Formula	Symmetry	Case	Method	Remark	Mean electron mass [m_e]
K2MnCl4Br2	I4/mmm	+2.4% uniaxial strain along [001]	r2SCAN	-	0.68
W2MoSe6	P-6m2	-	SCAN	-	0.56
scandium niobate	Cmmm	under uniaxial strain of +1.6% in the [100] direction, other dimensions fixed	LDA	-	0.78
Ca2Ta2O7	Fd-3m	-1% uniaxial strain along [110]	r2SCAN	-	0.70
silver tetrathiophosphate	Pmn2_1	+2.25% shear deformation between [001] and [010]	r2SCAN	-	0.25
ScIn5B2N8	P3m1	-	HSE06	-	0.18
LiCdCl3	C2/m	-	r2SCAN+D3(BJ)	-	0.50
K2NaP	P6_3/mmc	-	LDA	-	0.12
SrGeTe2	P4/mmm	-	r2SCAN+SOC	-	0.11
Tl4HClBr2	P2/m	constrained to the Cs4HClBr2 lattice	HSE06	doubtful	0.61
zinc metasilicate	Cmcm	-	PBEsol	-	0.30
tin(II) selenide	P2_1/m	-1% uniaxial strain parallel to [100]	HISS+SOC	-	0.22
ScB4N5	I-4	-	r2SCAN	doubtful	0.81
C6Cl2N2S4	P2_1/c	at 2 GPa	r2SCAN+D3(BJ)	-	1.15
ordered Hf0.8Zr0.2Se2	-	two-dimensional crystal, both in-plane lattice constants changed by +3%	optPBE-vdW	doubtful	0.45
Zn5CdB2P2O14	P1	-	PBEsol	-	0.44
ordered W0.75Mo0.25S2	Imm2	at 4 GPa	LDA	doubtful	0.45
iron disilicide	Cmce	(100) in-plane biaxial strain of -3%	PBEsol	doubtful: two programs disagree under PBEsol	4.46
hexagonal yttrium(III) oxide	P-3m1	-1% uniaxial strain parallel to [11-20]	r2SCAN	-	0.80
V2MoO8	Cmm2	(010) in-plane biaxial strain of +1%	r2SCAN	-	0.99
C3H5AuFN	P21/m	-	r2SCAN+D3(BJ)	doubtful	1.68
CsKTeSe	P3m1	-	sX-LDA	-	0.30
rhombohedral BiAlO3	R3c	(10-10) in-plane biaxial strain of +1%	HSE06	doubtful	0.35
C2N2S2Se	Pnma	at 1 GPa	LDA	-	0.66
rhombohedral double perovskite Ba2BiTaO6	-	-0.8% uniaxial strain parallel to [11-20]	PBEsol	doubtful: the cells may differ in a second way, such as a distortion that only some of them made, so their differences needn't come from the stated change	0.48
PbCd3S4	Pm	(001) in-plane biaxial strain of +1.5%	r2SCAN	-	0.31
Li2AgAsI6	R-3	at 6 GPa	PBEsol	-	0.32
matlockite-type BaFBr	P4/nmm	-	PBEsol	-	0.51
PbGeAl2F10	C2	constrained to the PbGeGa2F10 lattice	PBEsol+D3(BJ)	-	0.79
beta-acetonitrile (methyl cyanide)	-	at 2 GPa	r2SCAN+D3(BJ)	-	1.02
CaLa2Nb2O9	I4/mmm	-	r2SCAN	-	0.45
SrLu2HfO6	R-3	constrained to the SrLa2HfO6 lattice	LAK	-	0.44